At the PBE0-D3(BJ) level, the gas-phase reaction Ni(allyl)2 → Ni(allyl) + allyl (remark: not checked against measurements) shows a bond dissociation enthalpy at 298 K of 320.0 kJ/mol and a ΔS_rxn at 298 K and 1 bar of 202 J/(mol K). According to harmonic transition-state theory on rev-vdW-DF2, the surface reaction Al(N(CH3)2)3Cl(ads) → Al(N(CH3)2)2Cl(ads) + N(CH3)2(ads) on NiAl(110) with mixed Al/Ni termination (remark: this method missed its lab check on barriers) has a log10(k1/s⁻¹), forward step, T = 200 °C of 11.1, a log10(k1/s⁻¹), forward step, T = 300 °C of 11.4, a log10(k1/s⁻¹), forward step, T = 400 °C of 11.6 and a log10 kb (s⁻¹ per site, unit coverages) at 300 °C of 5.7. According to DFT (PBEsol), BaSnO3 with the perovskite structure (pseudomorphic (111) layer, equibiaxial strain -2%, crystal symmetry C2/c, pseudocubic axis convention a ≤ b ≤ c) (remark: the same calculation in PBEsol on the r2SCAN+rVV10 structure missed its lab check; its symmetry isn't settled) has a clamped-ion permittivity ε∞,a of 4.84, a high-frequency relative permittivity ε∞ in the b direction of 4.84 and an electronic (ion-clamped) permittivity along c of 4.82. At the DFT (PBEsol) level, antisite mixing between the sublattices of cubic RuAl [Pm-3m, #221] (long-range atomic order 0.00, ordered limit 1, random limit 0) (remark: a cell changed shape, which a film might not allow) shows an atomic RMSD from ideal lattice sites of 0.41 Å and a largest principal strain against the perfect crystal at equal volume (in any cell, uncertain by up to 2 points) of 10.6 %.